Simulation summary

Q: What does HISS give for a C dangling bond (backed by three C, a C on a Si site of the top layer) with added SH near the interface of SiO2 on the polar faces of 4H-SiC (model 4) (at a depth of 1.1 Å in 4H-SiC, measured from interface 1 between its Si face (0001) and SiO2) (remark: one site in one model; the site was built around H, so may be tight; a lower structure may be missing; its depth differs with its charge; not checked against measurements)?
A: The passivation reaction energy (negative if exothermic) exchanging atoms with orthorhombic S8 and H2 molecules (Fermi level at mid-gap of 4H-SiC) is -0.57 eV and the passivation reaction energy (negative if exothermic) from H2S, releasing 1/2 H2 (Fermi level at mid-gap of 4H-SiC) is -0.07 eV.

Task: estimate the r2SCAN meta-GGA result for a Si dangling bond (backed by three O) with added SH near the interface of nitrided SiO2 on Si(001) (z = 5.9 Å into amorphous SiO2, with z = 0 at interface 1) (remark: one site in one model; the site was built around H, so may be tight; a lower structure may be missing; not checked against measurements).
Answer: passivation reaction energy (negative if exothermic) exchanging atoms with orthorhombic S8 and H2 molecules (Fermi level at mid-gap of Si) -1.01 eV and passivation reaction energy (negative if exothermic) from H2S, releasing 1/2 H2 (Fermi level at mid-gap of Si) -0.72 eV